The reaction [C5H7O2]* + Ru(EtCp)2 → EtCp* + [C5H7O2]Ru(EtCp) (Ru(EtCp)2 = bis(ethylcyclopentadienyl)ruthenium) at a full inhibitor layer of acetylacetone (enol) (bound by Hacac + NH2* → C5H7O2* + NH3; 3.4 per nm²) on amorphous Si3N4 surface with 4.3 NH2 nm⁻² and 4.3 NH nm⁻² (in-plane cell area 1.16 nm²) was studied in ωB97M-V//r2SCAN+rVV10 (remark: not checked against measurements; from a constrained structure, not a true saddle; its edge-sharing tetrahedra may be unusually reactive; one patch of a glass that a learned potential made; the slab has a lower form), where its ETS − E(separated reactants) equals 7.27 eV and its activation barrier from the adsorbed state equals 8.16 eV.
Within r2SCAN+rVV10, the reaction [C4H4N]* + Hf(NMe2)4 → NMe2* + [C4H4N]Hf(NMe2)3* (Hf(NMe2)4 = tetrakis(dimethylamido)hafnium) at a full inhibitor layer of pyrrole (bound by pyrrole → C4H4N* + ½ H2; 4.0 per nm²), less one molecule per cell, on bare Cu(111) surface (in-plane cell area 1.48 nm²) (remark: not checked against measurements) is found to have an ETS − E(separated reactants) of -0.93 eV, an activation barrier from the adsorbed state of 0.40 eV and a ΔEr for forming the adsorbed products from the non-interacting reactants of -1.38 eV.
Within r2SCAN+rVV10, the reaction O-H* + GaCl3 → O-GaCl2* + HCl on amorphous Al2O3 with 7.2×10¹⁴ OH/cm² (in-plane cell area 1.11 nm²) (remark: this method missed its lab check on barriers; one patch of a glass that a learned potential made; other bonds change too; the saddle covers only part of the step; the slab has a lower form) is found to have an ETS − E(separated reactants) of -0.97 eV.
The reaction Si-F + HCl → Si-Cl + HF of one molecule with one Si-F bond in fluorosilicate glass (SiOF) with 7 atomic percent fluorine (model composition Si36F8O68) (single representative bond, r = 1.58 Å, attacked Si: r(Si-F) = 1.58 Å, r(Si-O) = 1.60/1.60/1.62 Å, leaving F: bound to 1 Si) was studied in r2SCAN+rVV10 (remark: barely checked against measurements; the glass is a bond-switching model; probably about 0.2 eV too low, to judge by coupled cluster on molecules), where its barrier height ΔE‡ relative to the infinitely separated molecule and glass equals 1.57 eV and its transition-state energy above the molecule's lowest state beside the bond equals 2.01 eV.
Within r2SCAN+rVV10, the reaction Si-H + H2 → Si-H + H2 of one molecule with one Si-H bond in hydrogenated amorphous silicon carbide (SiC:H) with 42% H (modelled as Si40C44H60) (at one 1.5 Å bond picked for a low product, with the attacked Si bonded to 1 H and 3 C, and the leaving H to 1 Si) (remark: barely checked against measurements; the glass is a bond-switching model; other bonds change too; probably about 0.2 eV too low, to judge by coupled cluster on molecules) is found to have a barrier height ΔE‡ relative to the infinitely separated molecule and glass of 2.65 eV and a transition-state energy above the molecule's lowest state beside the bond of 2.73 eV.
The reaction [C4H9O3P]H* + HfCl4 → [C4H9O3P]HfCl3* + HCl at a full inhibitor layer of butylphosphonic acid (bound by BuPO3H2 + H* → PC4H10O3* + H2; 5.1 per nm²), less one molecule per cell, on silicon (100) surface, 2×1 dimer reconstruction, with one hydrogen atom on each dimer atom (in-plane cell area 1.18 nm²) was studied in ωB97M-V//r2SCAN+rVV10 (remark: not checked against measurements; from a constrained structure, not a true saddle; the products lie above the transition state), where its ETS − E(separated reactants) equals -0.21 eV.
The reaction Hf(NMe2)4 → C8H23HfN4* + H* (by C-H scission; Hf(NMe2)4 = tetrakis(dimethylamido)hafnium) at a full inhibitor layer of 1-hexyne (bound by BuCCH → C6H9* + ½ H2; 6.3 per nm²) on bare Ru(0001) surface (in-plane cell area 1.57 nm²) was studied in r2SCAN+rVV10 (remark: not checked against measurements; a surface atom is drawn up, over an unknown barrier; from a constrained structure, not a true saddle), where its ETS − E(separated reactants) equals 5.87 eV, its activation barrier from the adsorbed state equals 6.51 eV and its shift of the transition-state energy by the inhibitor, inhibited less uninhibited surface, each at its best site equals 9.44 eV.
Within ωB97M-V//r2SCAN+rVV10, the reaction O-H* + Hf(MeCp)2Me(OMe) → O-Hf(MeCp)2Me* + MeOH (Hf(MeCp)2Me(OMe) = methoxo(methyl)bis(methylcyclopentadienyl)hafnium) on amorphous Ta2O5 with 4.7 OH per nm² (1.27 nm² cell) (remark: r2SCAN+rVV10 missed its lab check on barriers; one patch of a glass that a learned potential made; the slab has a lower form) is found to have an ETS − E(separated reactants) of -1.28 eV.
Within optB88-vdW//r2SCAN+rVV10, the reaction O-H* + Ru(cymene)(chd) → O-Ru(chd)(cymene·H)* (Ru(cymene)(chd) = (1,3-cyclohexadiene)(p-cymene)ruthenium) at a full inhibitor layer of acetic acid (bound by AcOH + OH* → C2H3O2* + H2O; 0.7 per nm²) on methyl-terminated amorphous SiO2 with residual OH (2.8 Si-CH3 and 1.4 OH per nm²), a model of SiOCH (in-plane cell area 1.45 nm²) (remark: not checked against measurements; an unconfirmed saddle; one patch of a glass that a learned potential made; the slab may have a lower form) is found to have an ETS − E(separated reactants) of 0.89 eV, an activation barrier from the adsorbed state of 1.95 eV and a shift of the transition-state energy by the inhibitor, inhibited less uninhibited surface, each at its best site of 0.53 eV.
The reaction Si-Si + H2 → Si-H + H-Si of one molecule with one Si-Si bond in hydrogenated amorphous silicon (a-Si:H) containing 10% hydrogen (H12Si108 supercell) (at one 2.34 Å bond selected for its low-energy transition state, attacked Si coordinated to 4 Si, leaving Si to 4 Si at 93°, 104° and 139° to that bond) was studied in rev-vdW-DF2 on r2SCAN+rVV10 geometries (remark: barely checked against measurements; a learned potential made the glass; other bonds change too; some cells of the glass have a lower form; probably about 0.2 eV too low, to judge by coupled cluster on molecules; the highest of 3 saddles), where its barrier height ΔE‡ relative to the infinitely separated molecule and glass equals 0.94 eV.
Within optB88-vdW//r2SCAN+rVV10, the reaction Mo(CO)6 → Mo(CO)5* + CO* at a full inhibitor layer of methanesulfonic acid (bound by MeSO3H → CH3SO3* + ½ H2; 5.9 per nm²) on bare Mo(110) surface (in-plane cell area 1.54 nm²) (remark: not checked against measurements; from a constrained structure, not a true saddle; the inhibitors move aside, over an unknown barrier) is found to have an ETS − E(separated reactants) of 5.82 eV, an activation barrier from the adsorbed state of 6.41 eV and a shift of the transition-state energy by the inhibitor, inhibited less uninhibited surface, each at its best site of 10.14 eV.
Within r2SCAN on r2SCAN+rVV10 geometries, the reaction Si-O + HBr → Si-Br + H-O of one molecule with one Si-O bond in porous methylated silica glass (SiCOH) containing two CH3 groups per three Si (modeled by Si27C18O45H54) (mean value for 3 representative bonds) (remark: barely checked against measurements; the glass is a bond-switching model; probably about 0.2 eV too low, to judge by coupled cluster on molecules) is found to have a barrier height ΔE‡ relative to the infinitely separated molecule and glass of 1.40 eV and a transition-state energy above the molecule's lowest state beside the bond of 1.58 eV.
Within optB88-vdW//r2SCAN+rVV10, the reaction [C4H12NSi]* + Ru(tmm)(CO)3 → [C4H12NSi]Ru(tmm)(CO)2* + CO (Ru(tmm)(CO)3 = tricarbonyl(trimethylenemethane)ruthenium) at a full inhibitor layer of bis(dimethylamino)dimethylsilane (bound by SiMe2(NMe2)2 + H* → SiC4H12N* + C2H7N; 1.7 per nm²), less one molecule per cell, on amorphous HfO2 with 6.7×10¹⁴ OH/cm² (in-plane cell area 1.19 nm²) (remark: not checked against measurements; an unconfirmed saddle; one patch of a glass that a learned potential made) is found to have an ETS − E(separated reactants) of 1.36 eV and an activation barrier from the adsorbed state of 2.41 eV.
Within ωB97M-V//r2SCAN+rVV10, the reaction SiH2(g) + H* → SiH3* (insertion in a surface bond) at a surface C atom on hydrogen-covered 4H-SiC(000-1) (in-plane supercell area 0.98 nm²) (remark: not checked against measurements; a structure isn't fully relaxed) is found to have a saddle-point energy relative to the separated reactants of 0.33 eV.
The reaction Si-O + HF → Si-F + H-O of one molecule with one Si-O bond in glassy SiO_x at x = 1.5 (Si44O66 structural model) (one typical 1.63 Å bond, attacked Si coordination: 3 O + 1 Si, leaving O coordination: 2 Si, angle at leaving O: 146°) was studied in r2SCAN on r2SCAN+rVV10 geometries (remark: barely checked against measurements; the glass is a bond-switching model; probably about 0.2 eV too low, to judge by coupled cluster on molecules), where its barrier height ΔE‡ relative to the infinitely separated molecule and glass equals 1.20 eV and its transition-state energy above the molecule's lowest state beside the bond equals 1.49 eV.
The reaction [C5H7O2]* + MoOF4 → F* + [C5H7O2]MoOF3* at a full inhibitor layer of acetylacetone (enol) (bound by Hacac → C5H7O2* + ½ H2; 2.7 per nm²) on bare W(110) (1.48 nm² cell) was studied in r2SCAN+rVV10 (remark: not checked against measurements; an unconfirmed saddle), where its ETS − E(separated reactants) equals -0.54 eV.
The reaction Si-CH3 + H2 → Si-H + CH4 of one molecule with one Si-CH3 bond in organosilicate glass (SiCOH) with one methyl group to each Si (modelled as Si22C22O33H66) (at one 1.84 Å bond picked as typical, with the attacked Si bonded to 3 O and 1 C, and the leaving C to 3 H and 1 Si at angles of 111°, 111° and 111° to the bond) was studied in r2SCAN+rVV10 (remark: barely checked against measurements; the glass is a bond-switching model; other bonds change too; probably about 0.2 eV too low, to judge by coupled cluster on molecules), where its barrier height ΔE‡ relative to the infinitely separated molecule and glass equals 2.96 eV and its transition-state energy above the molecule's lowest state beside the bond equals 3.06 eV.
The reaction Si-O + H2 → Si-H + H-O of one molecule with one Si-O bond in amorphous SiO2 with one OH group to six Si (modelled as Si36O75H6) (lowest found in a search over such bonds) was studied in rev-vdW-DF2 on r2SCAN+rVV10 geometries (remark: barely checked against measurements; the glass is a bond-switching model; probably about 0.2 eV too low, to judge by coupled cluster on molecules), where its barrier height ΔE‡ relative to the infinitely separated molecule and glass equals 2.04 eV.
Within PBE0-D3(BJ) on r2SCAN+rVV10 geometries, the reaction Si-O + HCl → Si-Cl + H-O of one molecule with one Si-O bond in OSG (SiCOH) with a Si-CH2-Si to Si-O-Si ratio of 1:3 (Si32C16O48H32 cell) (scissile bond of 1.63 Å chosen to give a low-energy transition structure, attacked Si center bearing 2 O and 2 C, departing O 2-fold coordinated by Si with a bond angle of 134°) (remark: barely checked against measurements; the glass is a bond-switching model; probably about 0.2 eV too low, to judge by coupled cluster on molecules; the attacked bond doesn't fully break) is found to have a barrier height ΔE‡ relative to the infinitely separated molecule and glass of 0.83 eV and a transition-state energy above the molecule's lowest state beside the bond of 1.30 eV.
The reaction Ru(EtCp)2 → C14H17Ru* + H* (by C-H scission, and then H2O leaves to the gas; Ru(EtCp)2 = bis(ethylcyclopentadienyl)ruthenium) at a full inhibitor layer of bis(dimethylamino)dimethylsilane (bound by SiMe2(NMe2)2 + H* → SiC4H12N* + C2H7N; 1.4 per nm²) on Cu2O(100) with 5.6 bridging OH per nm² (a model of copper's native oxide) (1.43 nm² cell) was studied in r2SCAN+rVV10 (remark: not checked against measurements), where its ETS − E(separated reactants) equals 0.71 eV, its activation barrier from the adsorbed state equals 1.58 eV, its shift of the transition-state energy by the inhibitor, inhibited less uninhibited surface, each at its best site equals 0.20 eV, its ΔEr for forming the adsorbed products from the non-interacting reactants equals 0.39 eV and its overall reaction energy, separated reactants to separated products equals 1.11 eV.
The reaction N-H* + HfCl4 → N-HfCl3* + HCl on a-Si2N2O with NH2, OH and NH surface densities of 1.7, 3.4 and 3.4 nm⁻² (in-plane cell area 1.18 nm²) was studied in r2SCAN+rVV10 (remark: this method missed its lab check on barriers; a lower path may exist; its edge-sharing tetrahedra may be unusually reactive; one patch of a glass that a learned potential made; the slab has a lower form), where its ETS − E(separated reactants) equals -0.27 eV.
Within r2SCAN+rVV10, the reaction MoCl5 → MoCl4(NH)* + Cl* (in which its Mo-Cl bond parts, with what it took from the surface in brackets) on AlN(0001) with a mixed 3:1 NH2:NH3 termination, one group on every top Al atom (in-plane cell area 1.00 nm²) (remark: this method missed its lab check on barriers; other bonds change too; the polar slab has an unscreened field) is found to have an ETS − E(separated reactants) of 0.22 eV.
Within PBE0-D3(BJ) on r2SCAN+rVV10 geometries, the reaction Si-N + H2O → Si-OH + H-N of one molecule with one Si-N bond in hydrogenated amorphous silicon carbonitride (SiCN:H) with 39% H (modelled as Si36N22C28H54) (at one 1.72 Å bond picked as typical, with the attacked Si bonded to 3 N and 1 C, and the leaving N to 1 H and 2 Si at angles of 118° and 128° to the bond) (remark: barely checked against measurements; the glass is a bond-switching model; other bonds change too; probably about 0.2 eV too low, to judge by coupled cluster on molecules; leaves out any barrier to the bond's final parting) is found to have a barrier height ΔE‡ relative to the infinitely separated molecule and glass of 1.70 eV and a transition-state energy above the molecule's lowest state beside the bond of 1.94 eV.
Within rev-vdW-DF2 on r2SCAN+rVV10 geometries, the reaction Si-N + HF → Si-F + H-N of one molecule with one Si-N bond in amorphous Si44N62H26 (a model of SiN:H at 20 at.% H concentration) (one representative bond, d(Si–N) = 1.8 Å, forming ∠Si–N–Si = 113° and 140°, attacked Si bound to 4 N, leaving N to 3 Si) (remark: barely checked against measurements; the glass is a bond-switching model; probably about 0.2 eV too low, to judge by coupled cluster on molecules; the attacked bond doesn't fully break; a higher saddle may lie on the way) is found to have a barrier height ΔE‡ relative to the infinitely separated molecule and glass of 1.02 eV and a transition-state energy above the molecule's lowest state beside the bond of 1.15 eV.
Within r2SCAN+rVV10, the reaction Si-C + H2O → Si-OH + H-C of one molecule with one Si-C bond in amorphous SiBCN with 8% H (modelled as Si28B24N54C8H10) (at one 1.82 Å bond picked for a low transition state, with the attacked Si bonded to 3 N and 1 C, and the leaving C to 1 B and 2 Si at angles of 106° and 133° to the bond) (remark: barely checked against measurements; the glass is a bond-switching model; other bonds change too; this glass's gap and easiest reactions may be those of defects; probably about 0.2 eV too low, to judge by coupled cluster on molecules; the attacked bond doesn't fully break; counted from a lower form of the glass) is found to have a barrier height ΔE‡ relative to the infinitely separated molecule and glass of 0.03 eV.
Within rev-vdW-DF2//r2SCAN+rVV10, the reaction Ru(tmm)(CO)3 → Ru(tmm)(CO)2* + CO* (Ru(tmm)(CO)3 = tricarbonyl(trimethylenemethane)ruthenium) at a full inhibitor layer of benzenethiol (bound by PhSH → C6H5S* + ½ H2; 2.8 per nm²), less one molecule per cell, on pristine (100) surface of TiN (in-plane cell area 1.78 nm²) (remark: not checked against measurements; a spectator ligand has slipped on or left its metal; an unconfirmed saddle) is found to have an ETS − E(separated reactants) of 0.58 eV and a shift of the transition-state energy by the inhibitor, inhibited less uninhibited surface, each at its best site of 0.87 eV.